DFT results

Within DFT (r2SCAN), Lu2RuPd [Fm-3m] is found to have a density of 12.24 g/cm3, an energy relative to competing phases of 43 meV/atom, a cohesive energy per atom of 5.51 eV/atom and a N(EF) of 0.34 per eV per atom. Na2PdPtH6 [Fm-3m] was studied in DFT (r2SCAN), where its density equals 6.28 g/cm3, its cohesive energy per atom equals 2.96 eV/atom and its N(EF) equals 0.117 per eV per atom. orthorhombic BiFeO4 [Cmmm] was studied in DFT (r2SCAN), where its density equals 7.56 g/cm3, its energy relative to competing phases equals 71 meV/atom and its cohesive energy per atom equals 4.24 eV/atom. Within r²SCAN+D4, tetradymite (Bi2Te2S) [R-3m] is found to have a density of 7.26 g/cm3 and an energy relative to competing phases of -9 meV/atom. Experiment gives it a density of 7.4 g/cm³ (tetradymite, specific gravity of mineral). Within DFT (r2SCAN), monoclinic Ba2AuO3 [C2/m] is found to have a density of 7.66 g/cm3 and a cohesive energy per atom of 4.74 eV/atom. Within DFT (r2SCAN), cubic Sr2YSbO6 [Fm-3m] is found to have a density of 5.58 g/cm3, an energy relative to competing phases of 48 meV/atom and a cohesive energy per atom of 5.63 eV/atom. Within DFT (r2SCAN), trigonal Ta3CN [P3m1] is found to have a density of 15.03 g/cm3, an energy relative to competing phases of 131 meV/atom, a cohesive energy per atom of 8.09 eV/atom and a N(EF) of 0.14 per eV per atom. tetragonal La2IrAs [I41/amd] was studied in r²SCAN+rVV10, where its density equals 8.27 g/cm3, its energy relative to competing phases equals 172 meV/atom and its cohesive energy per atom equals 5.90 eV/atom. Tl2Sn2Te3 [C2/m] was studied in r²SCAN+rVV10, where its density equals 7.24 g/cm3, its energy relative to competing phases equals 37 meV/atom and its cohesive energy per atom equals 3.01 eV/atom. Within DFT (r2SCAN), SrPbAlNbO6 [Imm2] is found to have a density of 6.25 g/cm3, an energy relative to competing phases of 288 meV/atom and a cohesive energy per atom of 5.73 eV/atom. rhombohedral zirconium monoiodide [R-3m] was studied in r²SCAN+rVV10, where its density equals 6.19 g/cm3, its energy relative to competing phases equals 42 meV/atom, its cohesive energy per atom equals 4.46 eV/atom and its N(EF) equals 0.19 per eV per atom. SrCaTi2O6 [Ama2] (no spin) was studied in r²SCAN+rVV10, where its density equals 4.61 g/cm3 and its cohesive energy per atom equals 6.61 eV/atom. monoclinic Na2B2Se7 [C2/c] was studied in r²SCAN+rVV10, where its density equals 4.03 g/cm3, its energy relative to competing phases equals -17 meV/atom and its cohesive energy per atom equals 3.57 eV/atom. Within DFT (PBEsol), cubic Li3Au4Sn [Im-3m] is found to have a density of 11.96 g/cm3 and a N(EF) of 0.25 per eV per atom. ZnGaON [P3m1] was studied in DFT (r2SCAN), where its density equals 5.92 g/cm3, its energy relative to competing phases equals 5 meV/atom and its cohesive energy per atom equals 4.13 eV/atom. Within DFT (PBE), hexagonal RaPdHg [P63/mmc] is found to have a density of 9.37 g/cm3, a cohesive energy per atom of 2.25 eV/atom and a N(EF) of 0.34 per eV per atom. monoclinic KNa2BP2 [C2/m] was studied in r²SCAN+rVV10, where its density equals 1.76 g/cm3, its energy relative to competing phases equals 20 meV/atom and its cohesive energy per atom equals 3.24 eV/atom. trigonal ordered K0.5Li1.5Se [P-3m1] was studied in r²SCAN+rVV10, where its density equals 2.96 g/cm3, its energy relative to competing phases equals 38 meV/atom and its cohesive energy per atom equals 3.24 eV/atom. KI3O8 [P-421m] was studied in DFT (r2SCAN), where its density equals 4.17 g/cm3, its energy relative to competing phases equals 86 meV/atom and its cohesive energy per atom equals 2.75 eV/atom. Within r²SCAN+rVV10, rhombohedral Nb2CBr2 [R-3m] is found to have a density of 6.35 g/cm3, an energy relative to competing phases of -1 meV/atom, a cohesive energy per atom of 5.78 eV/atom and a N(EF) of 0.21 per eV per atom. SrPbGeS4 [Ama2] was studied in DFT (PBEsol), where its density equals 4.78 g/cm3. Within DFT (r2SCAN), monoclinic silver diphosphide [P21/c] is found to have a density of 4.96 g/cm3, an energy relative to competing phases of 0 meV/atom and a cohesive energy per atom of 3.26 eV/atom. Experimentally, it has a density of 5.01 g/cm³. Within r²SCAN+rVV10, hexagonal KCaP [P63/mmc] is found to have a density of 2.46 g/cm3 and a cohesive energy per atom of 3.11 eV/atom. monoclinic Ga2SnI4 [C2/m] was studied in r²SCAN+rVV10, where its density equals 4.83 g/cm3, its energy relative to competing phases equals 91 meV/atom and its cohesive energy per atom equals 2.56 eV/atom.